Simulation summary

We ran r²SCAN+rVV10 on an SnS-type monolayer of SnGeTe2 (Ge and Te above, Sn and Te below) (uniform polarization reversal at fixed lattice, at the transition state) (remark: not checked against measurements) and found that its shortest Sn–Te bond length for 5-coordinate Sn is 2.87 Å, its maximum Sn-Te distance for Sn with 5 neighbors is 3.26 Å, its shortest Ge–Te bond length for 5-coordinate Ge is 2.71 Å and its maximum Ge-Te distance for Ge with 5 neighbors is 3.43 Å.